compound  symmetry  system  functional  remark  result
A15 Mo3Sn  Pm-3n, No. 223  Au_{Mo}, 1 out of 24  AM05  -  density of states within about 0.4 eV of the Fermi level 0.636 states/eV per atom
La2Pd2Au3  C2/m, No. 12  (001) slab, 6.7 Å thick film  DFT (PBEsol)  -  theoretical band gap 0.00 eV
YCoSb2  P4/nmm  (101) surface, 7.8 Å film  v2-sregTM  -  density of states within about 0.2 eV of the Fermi level 0.422 states/eV per atom; spin polarisation near the Fermi level 15.10 %; largest spin moment on one atom 1.130 μB
Fe2AlCd11  Cm, No. 8  -  WC  -  net moment 0.30 μB/atom
La2AsTe  P4/mmm, No. 123  neutral As_{Te}, 32-atom supercell, referenced to the pure elements  r2SCAN meta-GGA  -  defect formation energy -0.44 eV
Ti2Ni  I4/mcm, No. 140  neutral N_{i}, Ni-rich environment, 24 atoms per supercell  HSE06 hybrid DFT  doubtful: it includes the strain energy of another functional's geometry  defect formation energy -2.48 eV
ZrSn3Se8  P2/m, No. 10  Al_{Sn} (site 1 of 2), 1 out of 9  optPBE-vdW  -  density of states within about 0.4 eV of the Fermi level 0.409 states/eV per atom
HfTa2Rh3Zn6  Cmm2, No. 35  -  r2SCAN meta-GGA  -  bulk modulus 150 GPa
RbNaTlBi  R3m, No. 160  -  TM  -  hole mass (harmonic mean over directions) 0.399 m_e
ordered Ga0.5Al0.5Se0.5S0.5  P3m1, No. 156  2D sheet, layer count 2  DFT-LDA  -  cleavage energy 0.16 J/m2
MgAg2GeSe4  I-4, No. 82  (100) slab, 8.9 Å thick film  HISS  -  electron affinity 4.38 eV
BaBi2O4  R-3m, No. 166  -  rVV10  -  hole mass (harmonic mean over directions) 1.117 m_e; shear modulus (Hill average) 13.11 GPa; Young's modulus (Hill average) 36.77 GPa; elastic constant C11 106.5 GPa; elastic constant C12 88.41 GPa